Computed values

compound	space group	functional	reflectivity at 450 nm [%]	reflectivity at 550 nm [%]	reflectivity at 633 nm [%]	reflectivity at 650 nm [%]
Ir2CuAl8	Immm	r2SCAN meta-GGA	59	54	56	55
Zr2TiN3	Immm, No. 71	r2SCAN meta-GGA	46	73	84	86
Y2AgSn3	Fmmm, No. 69	r2SCAN meta-GGA	56	59	62	62
LaScAg2	P4/mmm	r2SCAN meta-GGA	51	47	53	55
Y3Mg3Cu2Ag	P-62m, No. 189	r2SCAN meta-GGA	54	68	66	66
Sr2Au4Zn5	Fmmm, No. 69	r2SCAN meta-GGA	59	60	64	65
PtRhO2	R-3m	r2SCAN meta-GGA	37	41	44	44
Ca2GeN	Cmcm, No. 63	r2SCAN meta-GGA	36	49	50	50
Sc3ZnGa2	P-3m1, No. 164	r2SCAN meta-GGA	53	56	58	58
TiNb3Mo	Cm, No. 8	r2SCAN meta-GGA	55	57	60	61
La2PdGa7	P4mm	r2SCAN meta-GGA	58	61	62	62
Sr10As4O3	I4/mmm, No. 139	r2SCAN+rVV10	26	16	9	8
Sr4Pd2Pt	R-3m, No. 166	r2SCAN meta-GGA	50	50	48	46
LaAu2Ge2	P4/nmm, No. 129	r2SCAN meta-GGA	54	55	54	53
Ca6Zn5In	Cmmm, No. 65	r2SCAN meta-GGA	59	55	47	49
YbC6	P63/mmc, No. 194	r2SCAN meta-GGA	54	63	71	72
BaCa2Ge2	P21/m, No. 11	r2SCAN meta-GGA	50	48	44	43
Mg6Au5As	Immm, No. 71	r2SCAN meta-GGA	75	78	79	80
La2Ga3Sn3	Pmmm, No. 47	r2SCAN meta-GGA	67	72	73	73
Sc4NiCu2Ag	R-3m, No. 166	r2SCAN meta-GGA	35	36	44	46
Y4ZnN2S	P-6m2, No. 187	r2SCAN meta-GGA	26	27	33	36
BaMg2Si2	I4/mmm	r2SCAN meta-GGA	48	47	48	47
InGeTe3	P21/m, No. 11	r2SCAN+rVV10	46	46	44	44
NpSi	Cmcm, No. 63	r2SCAN meta-GGA	46	45	46	46
BaIn2Si2	Cmcm, No. 63	r2SCAN meta-GGA	57	53	50	50
PtCu2Au	Pmmm, No. 47	r2SCAN meta-GGA	57	63	66	66
Sc3Ni6In2	Im-3m, No. 229	r2SCAN meta-GGA	55	64	65	66
Ba2NiIrGa6	R-3m, No. 166	r2SCAN meta-GGA	54	54	53	52
SrCa4Mg2	Cmmm, No. 65	r2SCAN meta-GGA	58	70	77	79
Ta5Ru6Ge	Immm, No. 71	r2SCAN meta-GGA	54	54	55	55
Rh3Zn5	Cmmm, No. 65	r2SCAN meta-GGA	51	57	58	58
Ta2S	Pbcm, No. 57	r2SCAN meta-GGA	49	52	53	54